First-principles data

| crystal | symmetry | method | volume [Å³ per atom] |
|---|---|---|---|
| SnGeSi2N4 | I-4 | r2SCAN | 13 |